Calculated properties

Crystal  Symmetry  Case  Method  Remark  Result
InNbO₂F  P4/mmm, No. 123  (112) surface  r2SCAN  -  electron work function 3.74 eV
Ca₃WO₆  R3, No. 146  -  r2SCAN+U  -  calculated E_g (direct) 4.08 eV
LaCrOS₂  Pnma, No. 62  -  r2SCAN  -  formation energy -2.29 eV/atom
AlC2P  I-42d  (001) surface  r2SCAN  -  surface energy γ 2.45 J/m2
Sn(BF4)2  P4/nnc  -  HSE06+D3  with a line 81% as strong at 1069 cm⁻¹  HSE06 Raman shift of the most intense line above 50 cm⁻¹ 792 cm^-1
CaGa2O4  Fd-3m  temperature: 300, carriers: electrons, doping: 19  r2SCAN  -  second-best-axis μ_n at 300 K computed with AMSET 198 cm2/V·s; POP share of the total electron scattering rate at 300 K (pure crystal) 96 %; Fröhlich scattering rate for electrons in the pristine material at 300 K 26.3 per ps; μ_e (n = 10¹⁹ cm⁻³, 300 K, AMSET) 132 cm2/V·s; electron conductivity σ_n at 300 K (10¹⁹ electrons/cm³, AMSET) 211 S/cm; maximum n-type power factor along the best axis at 300 K (AMSET) 3.7 μW/(cm K²)
ScZrCu2  Fm-3m  -  r2SCAN  -  shear modulus G 38 GPa; Young's modulus 103 GPa
ordered KIn₀.₅Al₀.₅Sn₂  Cc, No. 9  temperature: 300  r2SCAN+rVV10  -  LTC in the direction of easiest heat flow at 300 K from the phonon Boltzmann equation at the r2SCAN level 1.23 W/m-K; average LTC at 300 K excluding isotope scattering, from r2SCAN Boltzmann transport calculations 1.12 W/m-K; 4-phonon to total scattering rate ratio for heat-carrying modes (phonon BTE, r2SCAN, 300 K) 11.1 %; Λ_50 at 300 K (phonon BTE, r2SCAN) 56.7 nm; a-axis lattice thermal conductivity at 300 K (r2SCAN, phonon BTE) 1.22 W/m-K; lattice thermal cond. κ_latt ∥ b (T = 300 K, r2SCAN, Boltzmann eq.) 1.08 W/m-K
Na5Ca4V4O16F  I-4  -  r2SCAN  -  volumetric mass density 3.15 g/cm3; energy above the convex hull of competing phases 13 meV atom⁻¹; cohesive energy per atom 5.47 eV/atom
Na₃MgN  P4/nmm, No. 129  -  r2SCAN  -  formation energy -0.19 eV/atom
PdGe2O6  P-31m  temperature: 300  Boltzmann equation in PET-MAD, on a structure that the potential relaxed and DFT didn't  -  off-diagonal fraction κ_OD/κ_L at 300 K (phonon Boltzmann transport, MLFF) 1.07 %; four-phonon scattering fraction for heat-carrying phonons at 300 K (BTE, MLIP) 2.1 %; phonon mean free path at which the normalized cumulative κ_L reaches 0.5 (BTE with an MLFF, T = 300 K) 85.4 nm; lattice contribution to the a-axis thermal conductivity at 300 K (MLFF + BTE) 34.11 W/m-K; MLIP-based phonon thermal conductivity in the b direction at 300 K from Boltzmann transport theory 34.11 W/m-K; c-axis lattice thermal conductivity at 300 K from the Boltzmann transport equation with a machine-learned potential 35.14 W/m-K
La₃Cu₃P₄  I4̄3d, No. 220  (310) surface  PBEsol  -  surface energy γ 0.98 J/m2
MgTi₂NbN₄  Cmmm, No. 65  -  r2SCAN  -  formation energy -1.58 eV/atom
La₂Ti₄O₁₁  P2₁, No. 4  -  HSEsol  -  calculated band-gap energy 3.93 eV
α-SrCN₂  Pnma, No. 62  -  an optimally tuned hybrid (PBE-based, with a spin-orbit correction)  -  calculated difference between the minimum direct gap and the fundamental gap with the optimally tuned hybrid functional 0.67 eV
PrRu4B4  P42/n  (100) surface  LDA  -  electron work function 3.74 eV
Pd₃Pb₂Sb  P6₃/mmc, No. 194  -  PBEsol  -  volumetric mass density 11.29 g/cm3; energy above the convex hull of competing phases 22 meV atom⁻¹; D(E_F) 0.58 per eV per atom
SiC  Pmn2₁, No. 31  -  r2SCAN  -  net magnetic moment μ 0.00 μB per atom
ScTe₄  P4/mcc, No. 124  -  r2SCAN+rVV10  -  formation energy -0.65 eV/atom
pyrochlore Y₂Ti₂O₇  -  -  Meep, on r2SCAN with the gap of HSE06  -  wire-grid polarizer extinction ratio at 193 nm 23.1 dB; wire grid polarizer transmission (193 nm) 33 %
Ca₆Sn₂NH  Fm3̄m, No. 225  -  r2SCAN  -  volume 23.6 Å³ per atom
Rb₂Zn₃Sn₂Sb₆  I4̄3m, No. 217  -  HSE06  -  calculated E_g (direct) 0.97 eV
Cs₈Pt  I4/m, No. 87  (100) surface  r2SCAN  -  electron work function 2.05 eV
ZnBeSe₂  R3m, No. 160  temperature: 300  r2SCAN+rVV10  -  lattice thermal conductivity along [001] at 300 K obtained by solving the BTE with r2SCAN force constants 19.88 W/m-K